Computed values

tetragonal Fe₃Nb₅ (space group P4/mmm), double counting: fixed, bands: pbesol, kelvin: 600
functional: PBEsol+DMFT at 600 K with a fixed double counting
relative DMFT spectral weight of the magnetic ions at the poorer gap edge (taken as 0 for no gap or a gap set by a wide band): 0.00 %

hexagonal ordered MnSb₀.₅As₀.₅ (space group P6̄m2), double counting: following, bands: r2scan, kelvin: 600
functional: r²SCAN+DMFT at 600 K
relative DMFT spectral weight of the magnetic ions at the poorer gap edge (taken as 0 for no gap or a gap set by a wide band): 0.00 %

Ni4Pd4Cu (space group I4/mmm)
functional: r²SCAN+DMFT at 600 K with a fixed double counting
relative DMFT spectral weight of the magnetic ions at the poorer gap edge (taken as 0 for no gap or a gap set by a wide band): 0.00 %

hexagonal FeNZr₂ (space group P6₃/mmc), double counting: fixed, bands: r2scan, kelvin: 600
functional: r²SCAN+DMFT at 600 K with a fixed double counting
relative DMFT spectral weight of the magnetic ions at the poorer gap edge (taken as 0 for no gap or a gap set by a wide band): 0.00 %

orthorhombic AlFeTi (space group Cmcm)
functional: r²SCAN+DMFT at 600 K with a fixed double counting
relative DMFT spectral weight of the magnetic ions at the poorer gap edge (taken as 0 for no gap or a gap set by a wide band): 0.00 %

cubic In₃NiRh₄ (space group Im3̄m), double counting: fixed, bands: r2scan, kelvin: 600
functional: r²SCAN+DMFT at 600 K with a fixed double counting
relative DMFT spectral weight of the magnetic ions at the poorer gap edge (taken as 0 for no gap or a gap set by a wide band): 0.00 %

tetragonal MoNTa (space group P4/nmm)
functional: r²SCAN+DMFT at 600 K
relative DMFT spectral weight of the magnetic ions at the poorer gap edge (taken as 0 for no gap or a gap set by a wide band): 0.00 %

cubic Cu₃Ni (space group Pm3̄m)
functional: PBEsol+DMFT at 600 K with a fixed double counting
relative DMFT spectral weight of the magnetic ions at the poorer gap edge (taken as 0 for no gap or a gap set by a wide band): 0.00 %

cubic FeGaMnTi (space group F4̄3m), j: 0.85, double counting: fixed, bands: pbesol, kelvin: 600
functional: PBEsol+DMFT at 600 K with J = 0.85 eV and a fixed double counting
relative DMFT spectral weight of the magnetic ions at the poorer gap edge (taken as 0 for no gap or a gap set by a wide band): 0.00 %

rhombohedral NaSe₂Ti (space group R3̄m), double counting: fixed, bands: pbesol, kelvin: 600
functional: PBEsol+DMFT at 600 K with a fixed double counting
relative DMFT spectral weight of the magnetic ions at the poorer gap edge (taken as 0 for no gap or a gap set by a wide band): 0.00 %

monoclinic Co₅Ge (space group P2₁/m), double counting: fixed, bands: r2scan, kelvin: 600
functional: r²SCAN+DMFT at 600 K with a fixed double counting
relative DMFT spectral weight of the magnetic ions at the poorer gap edge (taken as 0 for no gap or a gap set by a wide band): 0.00 %

tetragonal BaFeHHfN₂PSr (space group P4/nmm), double counting: fixed, bands: r2scan, kelvin: 600
functional: r²SCAN+DMFT at 600 K with a fixed double counting
relative DMFT spectral weight of the magnetic ions at the poorer gap edge (taken as 0 for no gap or a gap set by a wide band): 0.00 %